We ran PBEsol on r²SCAN+rVV10 geometries on a Pca2_1 Hf₀.₅Zr₀.₅O₂(111) ferroelectric capacitor with Pt(111) electrodes under short-circuit boundary conditions (6 cation planes thick, ordered alloy, fcc Pt strained to fit the film, abrupt single-domain model, polarization counted from cubic fluorite, with 1/2 O removed for each outermost cation at its top interface, at the bottom electrode) (remark: the same calculation in r2SCAN+rVV10 missed its lab check; an electrode reconstructed; includes any change in the interface's bonding) and found that its change in the electron barrier on polarization switching (pointing away from the electrode minus toward it) is 0.06 eV.
When the Pt(111)/wz-AlN(0001)/Pt(111) heterostructure under short-circuit conditions (8 cation planes thick, fcc Pt strained to fit the film, abrupt single-domain model, with 1/3 N added for each outermost cation at its top interface, at the top electrode) is calculated with LDA on r²SCAN+rVV10 geometries (remark: the same calculation in r2SCAN+rVV10 missed its lab check; an electrode reconstructed; includes any change in the interface's bonding), the change in the electron barrier on polarization switching (pointing away from the electrode minus toward it) is -0.40 eV.
When a short-circuited ZrN(110)/Hf₀.₅Zr₀.₅O₂(001)/ZrN(110) capacitor with a ferroelectric Pca2_1 film (8 cation planes thick, ordered alloy, rock-salt ZrN strained to fit the film, abrupt single-domain model, polarization counted from cubic fluorite) is calculated with LDA on r²SCAN+rVV10 geometries (remark: the same calculation in r2SCAN+rVV10 missed its lab check; the electrode is strained by up to 6.4%; an electrode reconstructed; includes any change in the interface's bonding), the change in the electron barrier on polarization switching (pointing away from the electrode minus toward it) is 0.22 eV.
When a shorted FeCAP made of (001)-oriented Pca21 Hf₀.₅Zr₀.₅O₂ and Mo(110) electrodes (8 cation planes thick, ordered alloy, bcc Mo strained to fit the film, abrupt single-domain model, polarization counted from cubic fluorite, with 1 O removed for each outermost cation at its top interface, at the top electrode) is calculated with LDA on r²SCAN+rVV10 geometries (remark: the same calculation in r2SCAN+rVV10 missed its lab check; includes any change in the interface's bonding), the change in the electron barrier on polarization switching (pointing away from the electrode minus toward it) is 0.70 eV.
We ran RPBE on r²SCAN+rVV10 geometries on (001)-oriented polar orthorhombic HfO₂ (space group Pca2_1) between short-circuited nitrogen-terminated NbN(111) electrodes (8 cation planes thick, rock-salt NbN strained to fit the film, abrupt single-domain model, polarization counted from cubic fluorite) (remark: the same calculation in r2SCAN+rVV10 missed its lab check; an electrode reconstructed; includes any change in the interface's bonding) and found that its change in the electron barrier on polarization switching (pointing away from the electrode minus toward it) is -1.38 eV.
When a wurtzite Ga₀.₆₇Sc₀.₃₃N(0001) capacitor with B-terminated TiB₂(0001) electrodes under short-circuit boundary conditions (8 cation planes thick, ordered alloy with zigzag chains of the rarer cation, AlB2-type TiB2 strained to fit the film, single domain) is calculated with LDA on r²SCAN+rVV10 geometries (remark: the same calculation in r2SCAN+rVV10 missed its lab check; the electrode is strained by up to 5.3%; an electrode reconstructed; an interface reacted; includes any change in the interface's bonding), the change in the electron barrier on polarization switching (pointing away from the electrode minus toward it) is -0.85 eV.
When a short-circuited IrAl(110)/HfO₂(001)/IrAl(110) capacitor with a ferroelectric Pca2_1 film (8 cation planes thick, CsCl-type IrAl strained to fit the film, abrupt single-domain model, polarization counted from cubic fluorite) is calculated with RPBE on r²SCAN+rVV10 geometries (remark: the same calculation in r2SCAN+rVV10 missed its lab check; sensitive to the k-mesh; includes any change in the interface's bonding), the change in the electron barrier on polarization switching (pointing away from the electrode minus toward it) is -0.28 eV.
We ran r²SCAN+rVV10 on a hexagonal wurtzite Al₀.₈₆B₀.₁₄N(0001) slab between the Si-terminated (111) surfaces of two NiSi₂ electrodes shorted together (8 cation planes thick, ordered alloy with zigzag chains of the rarer cation, fluorite-type NiSi2 strained to fit the film, abrupt single-domain model) (remark: this method missed its lab check; the electrode is strained by up to 5.8%; an electrode reconstructed; includes any change in the interface's bonding) and found that its change in the electron barrier on polarization switching (pointing away from the electrode minus toward it) is -0.71 eV and its effective screening length is -0.022 Å.
When a shorted FeCAP made of (001)-oriented Pca21 ZrO₂ and W(110) electrodes (8 cation planes thick, bcc W strained to fit the film, abrupt single-domain model, polarization counted from cubic fluorite, with 1 O added for each outermost cation at its top interface, at the bottom electrode) is calculated with LDA on r²SCAN+rVV10 geometries (remark: the same calculation in r2SCAN+rVV10 missed its lab check; includes any change in the interface's bonding), the change in the electron barrier on polarization switching (pointing away from the electrode minus toward it) is -0.37 eV.
When a shorted capacitor of wurtzite Al0.67Sc0.33N (0001) on Pt(111) and under Nb-ended NbN(111) (8 cation planes thick, ordered alloy with zigzag chains of the rarer cation, fcc Pt and rock-salt NbN strained to fit the film, abrupt single-domain model, at the top electrode) is calculated with r²SCAN+rVV10 (remark: this method missed its lab check; the top electrode is strained by up to 5.0%; a band edge is near the Fermi level in r2SCAN+rVV10, so carriers may spill into the film; includes any change in the interface's bonding), the change in the electron barrier on polarization switching (pointing away from the electrode minus toward it) is 0.99 eV and the effective screening length is 0.043 Å.
We ran LDA on r²SCAN+rVV10 geometries on a shorted capacitor of wurtzite Al0.86Sc0.14N (0001) between Al(111) electrodes (8 cation planes thick, ordered alloy with zigzag chains of the rarer cation, fcc Al strained to fit the film, abrupt single-domain model) (remark: the same calculation in r2SCAN+rVV10 missed its lab check; an electrode reconstructed; includes any change in the interface's bonding) and found that its change in the electron barrier on polarization switching (pointing away from the electrode minus toward it) is -0.21 eV.
When a shorted capacitor of polar (Pca21) Hf0.5Zr0.5O2 (001) between RuAl(110) electrodes (10 cation planes thick, ordered alloy, CsCl-type RuAl strained to fit the film, abrupt single-domain model, polarization counted from cubic fluorite) is calculated with spin-polarized r²SCAN+rVV10 on geometries relaxed without spin (remark: the same calculation in r2SCAN+rVV10 missed its lab check; includes any change in the interface's bonding), the change in the electron barrier on polarization switching (pointing away from the electrode minus toward it) is -0.04 eV.
When a wurtzite ZnO(0001) thin film sandwiched between MoSi₂(110) electrodes under short-circuit conditions (8 cation planes thick, tetragonal MoSi2 strained to fit the film, abrupt single-domain model) is calculated with r²SCAN+rVV10 (remark: this method missed its lab check; the electrode is strained by up to 5.6%; carriers spilled into the film in r2SCAN+rVV10, so barriers and fields reflect a pinned band edge, not the interface; includes any change in the interface's bonding), the change in the electron barrier on polarization switching (pointing away from the electrode minus toward it) is -0.92 eV and the effective screening length is -0.045 Å.
When a shorted capacitor of tetragonal (P4mm) PbTiO3 (001) between Ni-ended NiAl(001) electrodes (16 cation planes thick, ending in TiO2 below and PbO above, CsCl-type NiAl strained to fit the film, abrupt single-domain model, at the bottom electrode) is calculated with RPBE on r²SCAN+rVV10 geometries (remark: the same calculation in r2SCAN+rVV10 missed its lab check; carriers spilled into the film in r2SCAN+rVV10, so barriers and fields reflect a pinned band edge, not the interface; includes any change in the interface's bonding), the change in the electron barrier on polarization switching (pointing away from the electrode minus toward it) is 1.32 eV.
When a shorted FeCAP made of (111)-oriented Pca21 Hf₀.₅Zr₀.₅O₂ and Ru(0001) electrodes (6 cation planes thick, ordered alloy, hcp Ru strained to fit the film, abrupt single-domain model, polarization counted from cubic fluorite, with Sc in place of all the outermost cations and 1/2 O removed for each outermost cation at its top interface, at the bottom electrode) is calculated with PBEsol with a finer k-mesh on r²SCAN+rVV10 geometries (remark: the same calculation in r2SCAN+rVV10 missed its lab check; includes any change in the interface's bonding), the change in the electron barrier on polarization switching (pointing away from the electrode minus toward it) is -0.16 eV.
When a shorted capacitor of wurtzite Al0.67Sc0.33N (0001) between Mo(110) electrodes (8 cation planes thick, ordered alloy with zigzag chains of the rarer cation, bcc Mo strained to fit the film, single domain, with Ti in place of the metal of the electrode's first plane at its top interface, at the top electrode) is calculated with PBEsol on r²SCAN+rVV10 geometries (remark: the same calculation in r2SCAN+rVV10 missed its lab check; an interface reacted; includes any change in the interface's bonding), the change in the electron barrier on polarization switching (pointing away from the electrode minus toward it) is -0.29 eV.
When a hexagonal wurtzite AlN(0001) slab between the Ti-terminated (111) surfaces of two TiN electrodes shorted together (8 cation planes thick, rock-salt TiN strained to fit the film, abrupt single-domain model, with 1 N added for each outermost cation at its top interface, at the bottom electrode) is calculated with TASK on r²SCAN+rVV10 geometries (remark: the same calculation in r2SCAN+rVV10 missed its lab check; an electrode reconstructed; includes any change in the interface's bonding), the change in the electron barrier on polarization switching (pointing away from the electrode minus toward it) is -0.61 eV.
When a shorted capacitor of polar (Pca21) Hf0.5Zr0.5O2 (001) between O-ended IrO2(100) electrodes (8 cation planes thick, ordered alloy, rutile IrO2 strained to fit the film, abrupt single-domain model, polarization counted from cubic fluorite, with 1 O added for each outermost cation at its top interface, at the bottom electrode) is calculated with r²SCAN+rVV10 (remark: this method missed its lab check; carriers spilled into the film in r2SCAN+rVV10, so barriers and fields reflect a pinned band edge, not the interface; includes any change in the interface's bonding), the change in the electron barrier on polarization switching (pointing away from the electrode minus toward it) is 1.90 eV and the effective screening length is 0.180 Å.
When a hexagonal wurtzite Al₀.₆₇Sc₀.₃₃N(0001) slab between the Ti-terminated (111) surfaces of two TiN electrodes shorted together (8 cation planes thick, ordered alloy with zigzag chains of the rarer cation, rock-salt TiN strained to fit the film, abrupt single-domain model, with Pt in place of the metal of the electrode's first plane at its top interface, at the bottom electrode) is calculated with PBEsol with a finer k-mesh on r²SCAN+rVV10 geometries (remark: the same calculation in r2SCAN+rVV10 missed its lab check; the electrode is strained by up to 5.6%; an electrode reconstructed; includes any change in the interface's bonding), the change in the electron barrier on polarization switching (pointing away from the electrode minus toward it) is -0.91 eV.
We ran r²SCAN+rVV10 on (001)-oriented polar orthorhombic Hf₀.₅Zr₀.₅O₂ (space group Pca2_1) between short-circuited titanium-terminated TiN(111) electrodes (8 cation planes thick, ordered alloy, rock-salt TiN strained to fit the film, abrupt single-domain model, polarization counted from cubic fluorite, with Nb in place of all the outermost cations and 1/2 O added for each outermost cation at its top interface, at the bottom electrode) (remark: this method missed its lab check; includes any change in the interface's bonding) and found that its change in the electron barrier on polarization switching (pointing away from the electrode minus toward it) is 0.62 eV and its effective screening length is 0.057 Å.
When (001)-oriented polar orthorhombic HfO₂ (space group Pca2_1) between short-circuited titanium-terminated TiN(111) electrodes (8 cation planes thick, rock-salt TiN strained to fit the film, abrupt single-domain model, polarization counted from cubic fluorite, with 1/2 O removed and 1/2 N added for each outermost cation at its top interface, at the bottom electrode) is calculated with PBEsol on r²SCAN+rVV10 geometries (remark: the same calculation in r2SCAN+rVV10 missed its lab check; a band edge is near the Fermi level in r2SCAN+rVV10, so carriers may spill into the film; electrons in the film probably pin an interface's barrier; includes any change in the interface's bonding), the change in the electron barrier on polarization switching (pointing away from the electrode minus toward it) is -0.26 eV.
When a shorted FeCAP made of (001)-oriented Pca21 Hf₀.₅Zr₀.₅O₂ and W(110) electrodes (8 cation planes thick, ordered alloy, bcc W strained to fit the film, abrupt single-domain model, polarization counted from cubic fluorite, with Y in place of all the outermost cations and 1/2 O removed for each outermost cation at its top interface, at the bottom electrode) is calculated with r²SCAN+rVV10 (remark: this method missed its lab check; includes any change in the interface's bonding), the change in the electron barrier on polarization switching (pointing away from the electrode minus toward it) is -0.63 eV and the effective screening length is -0.057 Å.
When a shorted capacitor of polar (Pca21) HfO2 (001) between W(110) electrodes (8 cation planes thick, bcc W strained to fit the film, abrupt single-domain model, polarization counted from cubic fluorite, with 1/2 O removed for each outermost cation at its top interface, at the top electrode) is calculated with PBEsol on r²SCAN+rVV10 geometries (remark: the same calculation in r2SCAN+rVV10 missed its lab check; includes any change in the interface's bonding), the change in the electron barrier on polarization switching (pointing away from the electrode minus toward it) is 0.32 eV.